DFT results

ReSi on AlGaN2(000-1) by r2SCAN with HSE06 band edges (remark: this method failed its lab check) → n-type Schottky barrier 0.32 eV, p-type Schottky barrier 3.86 eV
Pt(111) on a LaInO3(001) substrate by r2SCAN+rVV10 with HSE06 band edges → n-type Schottky barrier 2.07 eV
NiSi2 in contact with Si(001), with interfacial Y by r2SCAN with HSE06 band edges (remark: this method failed its lab check) → n-type Schottky barrier -0.03 eV, p-type Schottky barrier 1.15 eV
NiAs2 in contact with AlN(0001) by r2SCAN with HSE06 band edges (remark: this method failed its lab check) → n-type Schottky barrier 2.11 eV, p-type Schottky barrier 3.50 eV
Nb(110) on a HfSiO4(101) substrate by r2SCAN+rVV10 with HSE06 band edges → n-type Schottky barrier 2.82 eV
ErAu in contact with AlN(10-10) by r2SCAN with HSE06 band edges (remark: this method failed its lab check; 4f levels left out) → n-type Schottky barrier 2.41 eV, p-type Schottky barrier 3.20 eV
Fd-3m MgAl2O4(110) contacted by Pm-3m ScAl3(110) by r2SCAN+rVV10 with HSE06 band edges (remark: this method failed a lab check: a barrier's change between two metals on one substrate) → n-type Schottky barrier 2.82 eV, p-type Schottky barrier 4.45 eV
ZrVSi in contact with AlGaSb2(001) by r2SCAN with HSE06 band edges (remark: this method failed its lab check) → n-type Schottky barrier 0.43 eV, p-type Schottky barrier 0.42 eV
Pt3Sn(111) on a GaN(11−20) substrate by r2SCAN+rVV10 with HSE06 band edges → n-type Schottky barrier 1.58 eV
TiSi2 in contact with AlAs(001) by r2SCAN with HSE06 band edges (remark: this method failed a lab check: a barrier's change between two contacts on one III–V crystal; this method failed a lab check: a barrier's change between two nitrides or other such compounds on Si or Ge) → n-type Schottky barrier 0.76 eV, p-type Schottky barrier 1.23 eV
Y3Au2 in contact with GaAs(001) by r2SCAN with HSE06 band edges (remark: this method failed its lab check) → n-type Schottky barrier 0.27 eV, p-type Schottky barrier 0.95 eV
Sc5Si3 in contact with Si(110), with interfacial H by r2SCAN with HSE06 band edges (remark: this method failed its lab check) → n-type Schottky barrier 0.21 eV, p-type Schottky barrier 0.91 eV
interfacial boron impurity on silicon lattice sites, IrSi(001) on Si(111), incorporated dose: 1.3x10^14 at/cm2 by r²SCAN (remark: another sort of site lies lower; the Fermi level reaches a band edge; an idealized interface; this method failed its lab check) → ΦBn 0.78 eV, φB,p 0.00 eV
Fe(110) on a LaScO3(100) substrate by r2SCAN+rVV10 with HSE06 band edges → n-type Schottky barrier 1.70 eV
Pnma NdGaO3(001) contacted by Pm-3m TmIn3(110) by r2SCAN+rVV10 with HSE06 band edges (remark: this method failed a lab check: a barrier's change between two metals on one substrate; 4f levels left out) → n-type Schottky barrier 1.70 eV, p-type Schottky barrier 3.98 eV
CuSe2 in contact with β-Ga2O3(100) by r2SCAN with HSE06 band edges (remark: this method failed its lab check) → n-type Schottky barrier 1.24 eV, p-type Schottky barrier 2.95 eV